K3Pb [Pm-3m] by DFT (PBEsol) (remark: doubtful) -> density of states within about 0.4 eV of the Fermi level 0.871 states/eV per atom, energy of mixing from K and Pb in the Fm-3m structure 10.34 meV/atom
NaAg2 [Fd-3m], neutral H interstitial, 24-atom cell by DFT (PBE) -> density of states within about 0.4 eV of the Fermi level 0.275 states/eV per atom